Calculated properties

When the etch step (*O)Si(OH)3 + H2O(g) + H2O(g) → *OH + H2O(g) + Si(OH)4(g) (H2O breaking the last Si-O back bond, with a second H2O as the proton's relay; once the site has reacted with 2 H2O) on OH-functionalized amorphous SiO2 at 4.1 OH/nm² (at the Si that starts bonded to O at 1.62, O at 1.63, O at 1.63 and O at 1.63 Å, whose 1.63 Å bond breaks, 1.45 nm² cell) is calculated with r²SCAN+rVV10 (remark: not checked against measurements; one patch of a glass that a learned potential made; one site of one small amorphous model; the surface is metastable, as it has a lower form), the co-adsorption energy of the two reactant molecules (negative if bound) is -1.48 eV, the reaction energy from separated reactants to separated products is 0.79 eV, the reaction energy ΔEr (free reactants to adsorbed products, desorption excluded) is -0.98 eV and the energy required to desorb both gaseous products is 1.78 eV.
We ran ωB97M-V//r²SCAN+rVV10 on the etch step (*Ge)2(*GeH)Ge(SH) + HF(g) + HF(g) → (*Ge)(*GeH)GeF(SH) + *GeH + HF(g) (HF breaking the Ge-Ge back bond, with a second HF as the proton's relay) on Ge(100)-(2×1) with one SH and one H on each dimer, all SH on the same side of the dimer row (at a site where one Ge atom starts bonded to S at 2.26, Ge at 2.45, Ge at 2.46, Ge at 2.50 Å, 1.28 nm² cell) (remark: not checked against measurements) and found that its co-adsorption energy of both molecules before reaction (negative if bound) is -0.93 eV, its reaction energy from the separated reactants to the separated products is 0.53 eV, its reaction energy from the separated reactants to the separated products, at the best site found is 0.20 eV and its energy of the adsorbed products relative to the separated reactants, before desorption is 0.05 eV.
When the reaction N-AlCl2* + NH3 + NH3 → N-AlCl(NH2)* + NH3·HCl (co-reactant's ligand exchange; following N-H* + AlCl3 → N-AlCl2* + HCl; the grafted Al is bonded to one N and two NH2 of the surface) on β-Si3N4(0001) bearing 6.0 NH2 groups and 6.0 NH groups per nm² (1.50 nm² cell) is calculated with ωB97M-V//r²SCAN+rVV10 (remark: not checked against measurements), the co-adsorption energy of both molecules before reaction, negative if bound is -0.71 eV.